DFT results

N on O's site in amorphous InGaZnO4, charge +1, as N bonded to an O, with O bonded to Ga at 1.98 Å, In at 2.07 Å, In at 2.37 Å, and N bonded to Zn at 2.08 Å, In at 2.12 Å, In at 2.17 Å, In at 2.61 Å / DFT (r2SCAN) (remark: a learned potential made the glass; the holes would rather be in the valence band) / O-N bond length 1.621 Å / highest harmonic wavenumber of the defect's atoms, with the host held 668 cm-1 / Bader charge of that O -0.94 e / Bader charge of that N -0.92 e